Task: estimate the LAK on r2SCAN geometries result for an O atom (bonded to 1 In and 2 Zn at 1.85 to 2.07 Å) in amorphous InGaZnO4 of low density (4.75 g/cm³) (defect-free, quenched sample 3) (remark: such values missed their lab check; a learned potential made the glass).
Answer: ¹⁷O NMR quadrupolar coupling parameter C_Q 4.51 MHz